{"compound": "TiPd9Sn2", "space_group": "P4/mmm", "method": "r2SCAN", "plasma frequency [eV]": 2.69, "√⟨v_F²⟩ [×10⁵ m/s]": 4.74, "ρ·λ [×10⁻¹⁶ Ω m²]": 33.2, "minimum unscreened plasma frequency [eV]": 2.42, "maximum Drude plasma frequency [eV]": 2.81, "ρλ product along the best axis [×10⁻¹⁶ Ω m²]": 30.7}